Computed values

When Zn3PuAs3 in R-3 is calculated with DFT-r2SCAN, the mean electron effective mass is 13.00 m_e. We ran DFT-r2SCAN on Cu3Ni in Cmmm and found that its permittivity at 633 nm (ε1) is -13 and its permittivity at 633 nm (ε2) is 15. When potassium hexafluoroiodate(V) in R-3 is calculated with DFT-r2SCAN, the electrons per atom (filled shells, K 3p) is 6.0, the band centre from the valence band top (filled shells, K 3p) is -10.95 eV, the electrons per atom (filled shells, I 5p) is 1.7, the band centre from the valence band top (filled shells, I 5p) is -6.75 eV, the electrons per atom (filled shells, F 2p) is 5.5 and the band centre from the valence band top (filled shells, F 2p) is -3.46 eV. We ran DFT-r2SCAN on GaRhLa2 in P2_1/m and found that its absorption of a small sphere in water (400 to 700 nm) is 17 μm²/μm³ and its absorption of a small sphere in water (700 to 1350 nm) is 5.6 μm²/μm³. We ran r2SCAN+rVV10 on LuRb4SbCl12 in P4/mmm and found that its electron density of states mass is 1.4 m_e, its effective density of conduction states at 300 K is 4.2e+19 per cm³, its distance to the next conduction band is 3.85 eV, its hole mass is 1.8 m_e, its hole density of states mass is 4.4 m_e and its effective density of valence states at 300 K is 2.3e+20 per cm³. We ran r2SCAN+rVV10 on Y4Sr3Te8 in C2/m and found that its volume is 33.9 Å³/atom. When PdHg2Cs2Cl8 in C2/m is calculated with r2SCAN+rVV10, the volume is 28.8 Å³/atom. We ran DFT-r2SCAN on Rb3TeF7 in P4/mbm and found that its nearest neighbours (Te–F) is 2.07 Å and its nearest neighbours (Rb–F) is 2.75 Å.